First-principles data

Q: What does r2SCAN meta-GGA give for Ta<sub>3</sub>Hf<sub>4</sub>TiSi<sub>8</sub> (No. 25) (remark: doubtful: it includes the strain energy of another functional's geometry)?
A: The energy relative to the composition-weighted average of Ta<sub>3</sub>Ti<sub>5</sub>Si<sub>8</sub> and Ta<sub>3</sub>Hf<sub>5</sub>Si<sub>8</sub> in their Pmm2 forms is 4.395 meV/atom.